First-principles data

HfCo3B2 [P6/mmm], r2SCAN structure; HSE06 + Boltzmann transport with a constant mean free path (remark: not checked against measurements; the lattice has imaginary phonons at 295 K in one or more functionals); transverse orbital magnetoresistance Δρ/ρ (averaged over three axes, with field times mean free path at 100 T nm) 2.2 %; transverse orbital magnetoresistance Δρ/ρ (averaged over three axes, with field times mean free path at 1000 T nm) 42 %; longitudinal orbital magnetoresistance Δρ/ρ (averaged over three axes, with field times mean free path at 100 T nm) 1.3 %; longitudinal orbital magnetoresistance Δρ/ρ (averaged over three axes, with field times mean free path at 1000 T nm) 21 %
L12 Pt3Zr [No. 221], r2SCAN structure; r2SCAN + Boltzmann transport with a constant mean free path (remark: not checked against measurements); transverse orbital magnetoresistance Δρ/ρ (averaged over three axes, with field times mean free path at 100 T nm) 1.2 %; transverse orbital magnetoresistance Δρ/ρ (averaged over three axes, with field times mean free path at 1000 T nm) 69 %; longitudinal orbital magnetoresistance Δρ/ρ (averaged over three axes, with field times mean free path at 100 T nm) 0.058 %; longitudinal orbital magnetoresistance Δρ/ρ (averaged over three axes, with field times mean free path at 1000 T nm) 0.61 %
Ba5Sn3 [I4/mcm], r2SCAN structure; HSE06 + Boltzmann transport with a constant mean free path (remark: not checked against measurements; its Fermi surface is small, so slight doping could change this greatly); transverse orbital magnetoresistance Δρ/ρ (averaged over three axes, with field times mean free path at 100 T nm) 2.9 %; transverse orbital magnetoresistance Δρ/ρ (averaged over three axes, with field times mean free path at 1000 T nm) 140 %; longitudinal orbital magnetoresistance Δρ/ρ (averaged over three axes, with field times mean free path at 100 T nm) 0.17 %; longitudinal orbital magnetoresistance Δρ/ρ (averaged over three axes, with field times mean free path at 1000 T nm) 2.1 %
CsCu4S3 [P4/mmm], r2SCAN structure; LAK + Boltzmann transport with a constant mean free path (remark: not checked against measurements); transverse orbital magnetoresistance Δρ/ρ (averaged over three axes, with field times mean free path at 100 T nm) 1.4 %; transverse orbital magnetoresistance Δρ/ρ (averaged over three axes, with field times mean free path at 1000 T nm) 46 %; longitudinal orbital magnetoresistance Δρ/ρ (averaged over three axes, with field times mean free path at 100 T nm) 0.41 %; longitudinal orbital magnetoresistance Δρ/ρ (averaged over three axes, with field times mean free path at 1000 T nm) 7.3 %
CsCl-type LuHg [Pm-3m], r2SCAN structure; PBEsol + Boltzmann transport with a constant mean free path (remark: not checked against measurements); transverse orbital magnetoresistance Δρ/ρ (averaged over three axes, with field times mean free path at 100 T nm) 1.1 %; transverse orbital magnetoresistance Δρ/ρ (averaged over three axes, with field times mean free path at 1000 T nm) 24 %; longitudinal orbital magnetoresistance Δρ/ρ (averaged over three axes, with field times mean free path at 100 T nm) 0.21 %; longitudinal orbital magnetoresistance Δρ/ρ (averaged over three axes, with field times mean free path at 1000 T nm) 4.4 %
InNi2La [No. 51], r2SCAN structure, axes b < a < c; PBEsol + Boltzmann transport with a constant mean free path (remark: not checked against measurements); transverse orbital magnetoresistance Δρ/ρ (averaged over three axes, with field times mean free path at 100 T nm) 2.3 %; transverse orbital magnetoresistance Δρ/ρ (averaged over three axes, with field times mean free path at 1000 T nm) 54 %; longitudinal orbital magnetoresistance Δρ/ρ (averaged over three axes, with field times mean free path at 100 T nm) 1.1 %; longitudinal orbital magnetoresistance Δρ/ρ (averaged over three axes, with field times mean free path at 1000 T nm) 20 %
ReY2C2 [No. 62], r2SCAN structure, axes b < a < c; PBEsol + Boltzmann transport with a constant mean free path (remark: not checked against measurements); transverse orbital magnetoresistance Δρ/ρ (averaged over three axes, with field times mean free path at 100 T nm) 2.7 %; transverse orbital magnetoresistance Δρ/ρ (averaged over three axes, with field times mean free path at 1000 T nm) 48 %; longitudinal orbital magnetoresistance Δρ/ρ (averaged over three axes, with field times mean free path at 100 T nm) 1.2 %; longitudinal orbital magnetoresistance Δρ/ρ (averaged over three axes, with field times mean free path at 1000 T nm) 22 %
HfI3 [No. 193], r2SCAN structure; r2SCAN + SOC + Boltzmann transport with a constant mean free path (remark: not checked against measurements; without dispersion, so weakly bound layers or chains may lie too far apart); transverse orbital magnetoresistance Δρ/ρ (averaged over three axes, with field times mean free path at 100 T nm) 1.4 %; transverse orbital magnetoresistance Δρ/ρ (averaged over three axes, with field times mean free path at 1000 T nm) 47 %; longitudinal orbital magnetoresistance Δρ/ρ (averaged over three axes, with field times mean free path at 100 T nm) 0.19 %; longitudinal orbital magnetoresistance Δρ/ρ (averaged over three axes, with field times mean free path at 1000 T nm) 3.6 %
Heusler Pd2LiGe [No. 225], r2SCAN structure; PBEsol + Boltzmann transport with a constant mean free path (remark: not checked against measurements; the lattice has imaginary phonons at 295 K in one or more functionals); transverse orbital magnetoresistance Δρ/ρ (averaged over three axes, with field times mean free path at 100 T nm) 0.52 %; transverse orbital magnetoresistance Δρ/ρ (averaged over three axes, with field times mean free path at 1000 T nm) 19 %; longitudinal orbital magnetoresistance Δρ/ρ (averaged over three axes, with field times mean free path at 100 T nm) 0.099 %; longitudinal orbital magnetoresistance Δρ/ρ (averaged over three axes, with field times mean free path at 1000 T nm) 3.6 %
Pt2Ca [No. 194], r2SCAN structure; r2SCAN + Boltzmann transport with a constant mean free path (remark: not checked against measurements); transverse orbital magnetoresistance Δρ/ρ (averaged over three axes, with field times mean free path at 100 T nm) 2.5 %; transverse orbital magnetoresistance Δρ/ρ (averaged over three axes, with field times mean free path at 1000 T nm) 75 %; longitudinal orbital magnetoresistance Δρ/ρ (averaged over three axes, with field times mean free path at 100 T nm) 1.2 %; longitudinal orbital magnetoresistance Δρ/ρ (averaged over three axes, with field times mean free path at 1000 T nm) 17 %
Pb2K [No. 194], r2SCAN structure; r2SCAN + Boltzmann transport with a constant mean free path (remark: not checked against measurements); transverse orbital magnetoresistance Δρ/ρ (averaged over three axes, with field times mean free path at 100 T nm) 2.4 %; transverse orbital magnetoresistance Δρ/ρ (averaged over three axes, with field times mean free path at 1000 T nm) 58 %; longitudinal orbital magnetoresistance Δρ/ρ (averaged over three axes, with field times mean free path at 100 T nm) 0.72 %; longitudinal orbital magnetoresistance Δρ/ρ (averaged over three axes, with field times mean free path at 1000 T nm) 14 %
GaPd2Y [No. 62], r2SCAN structure, axes c < b < a; PBEsol + Boltzmann transport with a constant mean free path (remark: not checked against measurements); transverse orbital magnetoresistance Δρ/ρ (averaged over three axes, with field times mean free path at 100 T nm) 2.9 %; transverse orbital magnetoresistance Δρ/ρ (averaged over three axes, with field times mean free path at 1000 T nm) 65 %; longitudinal orbital magnetoresistance Δρ/ρ (averaged over three axes, with field times mean free path at 100 T nm) 1.5 %; longitudinal orbital magnetoresistance Δρ/ρ (averaged over three axes, with field times mean free path at 1000 T nm) 26 %
Ru5Si3 [No. 55], r2SCAN structure, axes c < a < b; PBEsol + Boltzmann transport with a constant mean free path (remark: not checked against measurements); transverse orbital magnetoresistance Δρ/ρ (averaged over three axes, with field times mean free path at 100 T nm) 2.5 %; transverse orbital magnetoresistance Δρ/ρ (averaged over three axes, with field times mean free path at 1000 T nm) 47 %; longitudinal orbital magnetoresistance Δρ/ρ (averaged over three axes, with field times mean free path at 100 T nm) 1.1 %; longitudinal orbital magnetoresistance Δρ/ρ (averaged over three axes, with field times mean free path at 1000 T nm) 20 %
CdPdLa [No. 189], r2SCAN structure; PBEsol + Boltzmann transport with a constant mean free path (remark: not checked against measurements); transverse orbital magnetoresistance Δρ/ρ (averaged over three axes, with field times mean free path at 100 T nm) 3.2 %; transverse orbital magnetoresistance Δρ/ρ (averaged over three axes, with field times mean free path at 1000 T nm) 69 %; longitudinal orbital magnetoresistance Δρ/ρ (averaged over three axes, with field times mean free path at 100 T nm) 1.7 %; longitudinal orbital magnetoresistance Δρ/ρ (averaged over three axes, with field times mean free path at 1000 T nm) 29 %
Nb4SrO6 [No. 123], r2SCAN structure; LAK + Boltzmann transport with a constant mean free path (remark: not checked against measurements); transverse orbital magnetoresistance Δρ/ρ (averaged over three axes, with field times mean free path at 100 T nm) 2.4 %; transverse orbital magnetoresistance Δρ/ρ (averaged over three axes, with field times mean free path at 1000 T nm) 110 %; longitudinal orbital magnetoresistance Δρ/ρ (averaged over three axes, with field times mean free path at 100 T nm) 2.0 %; longitudinal orbital magnetoresistance Δρ/ρ (averaged over three axes, with field times mean free path at 1000 T nm) 34 %
NiZrSb [No. 62], r2SCAN structure, axes b < a < c; HSE06 + Boltzmann transport with a constant mean free path (remark: not checked against measurements); transverse orbital magnetoresistance Δρ/ρ (averaged over three axes, with field times mean free path at 100 T nm) 1.4 %; transverse orbital magnetoresistance Δρ/ρ (averaged over three axes, with field times mean free path at 1000 T nm) 42 %; longitudinal orbital magnetoresistance Δρ/ρ (averaged over three axes, with field times mean free path at 100 T nm) 0.85 %; longitudinal orbital magnetoresistance Δρ/ρ (averaged over three axes, with field times mean free path at 1000 T nm) 25 %
MgNi2P [Pnma], r2SCAN structure, axes c < b < a; r2SCAN + Boltzmann transport with a constant mean free path (remark: not checked against measurements); transverse orbital magnetoresistance Δρ/ρ (averaged over three axes, with field times mean free path at 100 T nm) 4.2 %; transverse orbital magnetoresistance Δρ/ρ (averaged over three axes, with field times mean free path at 1000 T nm) 87 %; longitudinal orbital magnetoresistance Δρ/ρ (averaged over three axes, with field times mean free path at 100 T nm) 1.7 %; longitudinal orbital magnetoresistance Δρ/ρ (averaged over three axes, with field times mean free path at 1000 T nm) 26 %
CsCl-type PdLi, r2SCAN structure; r2SCAN + Boltzmann transport with a constant mean free path (remark: not checked against measurements); transverse orbital magnetoresistance Δρ/ρ (averaged over three axes, with field times mean free path at 100 T nm) 0.22 %; transverse orbital magnetoresistance Δρ/ρ (averaged over three axes, with field times mean free path at 1000 T nm) 4.1 %; longitudinal orbital magnetoresistance Δρ/ρ (averaged over three axes, with field times mean free path at 100 T nm) 0.023 %; longitudinal orbital magnetoresistance Δρ/ρ (averaged over three axes, with field times mean free path at 1000 T nm) 0.65 %
Pb2P3O10 [No. 8], r2SCAN structure, axes c < a < b; HSE06 + Boltzmann transport with a constant mean free path (remark: not checked against measurements); transverse orbital magnetoresistance Δρ/ρ (averaged over three axes, with field times mean free path at 100 T nm) 1.1 %; transverse orbital magnetoresistance Δρ/ρ (averaged over three axes, with field times mean free path at 1000 T nm) 28 %; longitudinal orbital magnetoresistance Δρ/ρ (averaged over three axes, with field times mean free path at 100 T nm) 0.64 %; longitudinal orbital magnetoresistance Δρ/ρ (averaged over three axes, with field times mean free path at 1000 T nm) 17 %
PdZr2H2 [No. 139], r2SCAN structure; PBEsol + Boltzmann transport with a constant mean free path (remark: not checked against measurements); transverse orbital magnetoresistance Δρ/ρ (averaged over three axes, with field times mean free path at 100 T nm) 1.2 %; transverse orbital magnetoresistance Δρ/ρ (averaged over three axes, with field times mean free path at 1000 T nm) 39 %; longitudinal orbital magnetoresistance Δρ/ρ (averaged over three axes, with field times mean free path at 100 T nm) 0.56 %; longitudinal orbital magnetoresistance Δρ/ρ (averaged over three axes, with field times mean free path at 1000 T nm) 13 %
PdLaO3 [No. 62], r2SCAN structure, axes c < a < b; HSE06 + Boltzmann transport with a constant mean free path (remark: not checked against measurements); transverse orbital magnetoresistance Δρ/ρ (averaged over three axes, with field times mean free path at 100 T nm) 1.3 %; transverse orbital magnetoresistance Δρ/ρ (averaged over three axes, with field times mean free path at 1000 T nm) 35 %; longitudinal orbital magnetoresistance Δρ/ρ (averaged over three axes, with field times mean free path at 100 T nm) 0.87 %; longitudinal orbital magnetoresistance Δρ/ρ (averaged over three axes, with field times mean free path at 1000 T nm) 13 %
A7 P [R-3m], r2SCAN structure; LAK + Boltzmann transport with a constant mean free path (remark: not checked against measurements; without dispersion, so weakly bound layers or chains may lie too far apart); transverse orbital magnetoresistance Δρ/ρ (averaged over three axes, with field times mean free path at 100 T nm) 3.1 %; transverse orbital magnetoresistance Δρ/ρ (averaged over three axes, with field times mean free path at 1000 T nm) 91 %; longitudinal orbital magnetoresistance Δρ/ρ (averaged over three axes, with field times mean free path at 100 T nm) 1.4 %; longitudinal orbital magnetoresistance Δρ/ρ (averaged over three axes, with field times mean free path at 1000 T nm) 33 %
Mo3S3Br [R-3], r2SCAN structure; r2SCAN + SOC + Boltzmann transport with a constant mean free path (remark: not checked against measurements); transverse orbital magnetoresistance Δρ/ρ (averaged over three axes, with field times mean free path at 100 T nm) 0.99 %; transverse orbital magnetoresistance Δρ/ρ (averaged over three axes, with field times mean free path at 1000 T nm) 33 %; longitudinal orbital magnetoresistance Δρ/ρ (averaged over three axes, with field times mean free path at 100 T nm) 0.77 %; longitudinal orbital magnetoresistance Δρ/ρ (averaged over three axes, with field times mean free path at 1000 T nm) 20 %
CdTi2 [No. 139], r2SCAN structure; HSE06 + Boltzmann transport with a constant mean free path (remark: not checked against measurements); transverse orbital magnetoresistance Δρ/ρ (averaged over three axes, with field times mean free path at 100 T nm) 1.9 %; transverse orbital magnetoresistance Δρ/ρ (averaged over three axes, with field times mean free path at 1000 T nm) 59 %; longitudinal orbital magnetoresistance Δρ/ρ (averaged over three axes, with field times mean free path at 100 T nm) 0.72 %; longitudinal orbital magnetoresistance Δρ/ρ (averaged over three axes, with field times mean free path at 1000 T nm) 21 %
CdPt2Ca2 [No. 71], r2SCAN structure, axes a < b < c; LAK + Boltzmann transport with a constant mean free path (remark: not checked against measurements); transverse orbital magnetoresistance Δρ/ρ (averaged over three axes, with field times mean free path at 100 T nm) 0.75 %; transverse orbital magnetoresistance Δρ/ρ (averaged over three axes, with field times mean free path at 1000 T nm) 26 %; longitudinal orbital magnetoresistance Δρ/ρ (averaged over three axes, with field times mean free path at 100 T nm) 0.28 %; longitudinal orbital magnetoresistance Δρ/ρ (averaged over three axes, with field times mean free path at 1000 T nm) 7.6 %
SnNbNi2 [No. 225], r2SCAN structure; LAK + Boltzmann transport with a constant mean free path (remark: not checked against measurements; the lattice has imaginary phonons at 295 K in one or more functionals); transverse orbital magnetoresistance Δρ/ρ (averaged over three axes, with field times mean free path at 100 T nm) 0.25 %; transverse orbital magnetoresistance Δρ/ρ (averaged over three axes, with field times mean free path at 1000 T nm) 9.2 %; longitudinal orbital magnetoresistance Δρ/ρ (averaged over three axes, with field times mean free path at 100 T nm) 0.26 %; longitudinal orbital magnetoresistance Δρ/ρ (averaged over three axes, with field times mean free path at 1000 T nm) 11 %
Ga5Rh3 [No. 2], r2SCAN structure, axes a < b < c; PBEsol + Boltzmann transport with a constant mean free path (remark: not checked against measurements); transverse orbital magnetoresistance Δρ/ρ (averaged over three axes, with field times mean free path at 100 T nm) 2.3 %; transverse orbital magnetoresistance Δρ/ρ (averaged over three axes, with field times mean free path at 1000 T nm) 72 %; longitudinal orbital magnetoresistance Δρ/ρ (averaged over three axes, with field times mean free path at 100 T nm) 0.87 %; longitudinal orbital magnetoresistance Δρ/ρ (averaged over three axes, with field times mean free path at 1000 T nm) 18 %
Ga2Mg [No. 194], r2SCAN structure; PBEsol + Boltzmann transport with a constant mean free path (remark: not checked against measurements); transverse orbital magnetoresistance Δρ/ρ (averaged over three axes, with field times mean free path at 100 T nm) 2.3 %; transverse orbital magnetoresistance Δρ/ρ (averaged over three axes, with field times mean free path at 1000 T nm) 58 %; longitudinal orbital magnetoresistance Δρ/ρ (averaged over three axes, with field times mean free path at 100 T nm) 0.81 %; longitudinal orbital magnetoresistance Δρ/ρ (averaged over three axes, with field times mean free path at 1000 T nm) 13 %
ZrKS2 [No. 166], r2SCAN structure; r2SCAN + Boltzmann transport with a constant mean free path (remark: not checked against measurements; the lattice has imaginary phonons at 295 K in one or more functionals); transverse orbital magnetoresistance Δρ/ρ (averaged over three axes, with field times mean free path at 100 T nm) 0.28 %; transverse orbital magnetoresistance Δρ/ρ (averaged over three axes, with field times mean free path at 1000 T nm) 19 %; longitudinal orbital magnetoresistance Δρ/ρ (averaged over three axes, with field times mean free path at 100 T nm) 0.087 %; longitudinal orbital magnetoresistance Δρ/ρ (averaged over three axes, with field times mean free path at 1000 T nm) 6.4 %
Co6ZrGe6 [No. 191], r2SCAN structure; r2SCAN + SOC + Boltzmann transport with a constant mean free path (remark: not checked against measurements); transverse orbital magnetoresistance Δρ/ρ (averaged over three axes, with field times mean free path at 100 T nm) 1.7 %; transverse orbital magnetoresistance Δρ/ρ (averaged over three axes, with field times mean free path at 1000 T nm) 41 %; longitudinal orbital magnetoresistance Δρ/ρ (averaged over three axes, with field times mean free path at 100 T nm) 0.57 %; longitudinal orbital magnetoresistance Δρ/ρ (averaged over three axes, with field times mean free path at 1000 T nm) 14 %
PdBiSe [No. 198], r2SCAN structure; PBEsol + Boltzmann transport with a constant mean free path (remark: not checked against measurements); transverse orbital magnetoresistance Δρ/ρ (averaged over three axes, with field times mean free path at 100 T nm) 1.8 %; transverse orbital magnetoresistance Δρ/ρ (averaged over three axes, with field times mean free path at 1000 T nm) 69 %; longitudinal orbital magnetoresistance Δρ/ρ (averaged over three axes, with field times mean free path at 100 T nm) 0.87 %; longitudinal orbital magnetoresistance Δρ/ρ (averaged over three axes, with field times mean free path at 1000 T nm) 23 %
TaSiAs [P4/nmm], r2SCAN structure; PBEsol + Boltzmann transport with a constant mean free path (remark: not checked against measurements); transverse orbital magnetoresistance Δρ/ρ (averaged over three axes, with field times mean free path at 100 T nm) 4.5 %; transverse orbital magnetoresistance Δρ/ρ (averaged over three axes, with field times mean free path at 1000 T nm) 110 %; longitudinal orbital magnetoresistance Δρ/ρ (averaged over three axes, with field times mean free path at 100 T nm) 1.9 %; longitudinal orbital magnetoresistance Δρ/ρ (averaged over three axes, with field times mean free path at 1000 T nm) 26 %